With HSE, we obtain for v_Al in alpha-Al₂O₃ [R-3c] (charge 0, spin 3/2, about C3 symmetry, nucleus: Al with 6 O at 1.84 to 1.99 Å, 1.87 Å from the atom with the most spin, mean of 3 alike) (remark: the ground state is unsure) an aluminum-27 nuclear quadrupole coupling eQV_zz/h of -2.18 MHz, an EFG asymmetry parameter η of 0.39, a ∫(ρ↑ − ρ↓) dV over the atom's Voronoi cell of -0.004 electrons, an integrated s spin density inside the atomic PAW sphere of -0.002 electrons and a spin-up minus spin-down p occupation in the atom's PAW sphere of -0.004 electrons.
With r²SCAN on HSE06 geometries, we obtain for the v_Al–B_Al pair in AlN (charge 0, spin 3/2, about C1 symmetry, nucleus: Al with 4 N at 1.86 to 1.91 Å, 5.28 Å from the atom with the most spin) (remark: the sign means little, as η is near 1) an aluminum-27 nuclear quadrupole coupling eQV_zz/h of -2.79 MHz.